Computed values

r²SCAN+rVV10 with HSE06 band edges gives a hexagonal Ta2GaC(0001) contact to cubic MgO(100) (remark: this method failed a lab check: a barrier's change between two metals on one substrate) an electron barrier of 3.04 eV and a hole barrier of 3.66 eV.